Calculated properties

Calculations on the (100) surface of tetragonal Heusler SnRh2Fe (6.1 Å film) with HSE06 yield a near-Fermi-level density of states (DOS, window half-width ≈ 0.2 eV) of 0.377 states/eV per atom, a spin polarization ratio near the Fermi energy of -7.20 % and a highest spin magnetic moment among all atomic sites of 3.670 μ_B.
Calculations on Sb_{Si} (6-fold site) in TaTiSi (P31m, #157) (1 in 9) with optB86b-vdW (remark: doubtful: the average over energy may be far from the value at the Fermi level itself, and can even change the other way) yield a near-Fermi-level density of states (DOS, window half-width ≈ 0.4 eV) of 0.798 states/eV per atom.
With LDA, we obtain for the (10-10) surface of CaSr4Ba7 (P-3m1, #164) (11.7 Å film) a workfunction of 0.88 eV.
With PBEsol, we obtain for CsCdBr2Cl (P4/mmm) an electron effective mass m* of 0.18 m_e.
With PET-OMat-S (machine-learned potential), we obtain for a neutral Si vacancy (next to 8 Co and 2 Ni) in Co3NiSi2 (Pmn21) (24-atom cell, from the pure elements) a formation energy E_f of 3.12 eV.
Calculations on Sn4Cu4Pd7Ni (P-43m, #215) with MACE-MPA-0 (machine-learned potential) yield a highest zone-center phonon frequency of the computed cell of 185.1 cm⁻¹.
Calculations on the (010) surface of GaNi2S3 (Cc, #9) (16.2 Å film) with vdW-DF3-opt2 (remark: doubtful: it includes the strain energy of another functional's geometry) yield a surface energy of 0.76 J/m².
Calculations on Ga2Sr2BaSi2 (Immm, #71) with r2SCAN+SOC (remark: doubtful: it includes the strain energy of another functional's geometry) yield a formation energy of -0.57 eV per atom.
Calculations on ordered ScHf0.5Zr2Ti0.5 (P4/mmm, #123) with r2SCAN yield a lattice constant a of 4.506 angstrom and a unit-cell edge length c of 8.878 angstrom.
Calculations on neutral Va_{Ba} in Co2YBaO5 (P4/mmm, #123) (36-atom cell) with optPBE-vdW yield a near-Fermi-level density of states (DOS, window half-width ≈ 0.4 eV) of 0.679 states/eV per atom, a spin polarization ratio near the Fermi energy of -40.06 %, a net magnetic moment of the simulation cell (spin only) of 9.559 μ_B and a highest spin magnetic moment among all atomic sites of 1.027 μ_B.
Calculations on In substituting for Al in Rh2PtAl (I-4m2) (1 in 8) with BEEF-vdW yield a near-Fermi-level density of states (DOS, window half-width ≈ 0.4 eV) of 1.017 states/eV per atom.
With HSE06, we obtain for the (110) surface of ordered AgCl0.5Br0.5 (Fmm2, #42) (8.1 Å film) an average distance from each atom to its closest neighbor of 2.508 angstrom, a film thickness (nucleus to nucleus) of 7.026 angstrom and a shortest interatomic distance of 2.412 angstrom.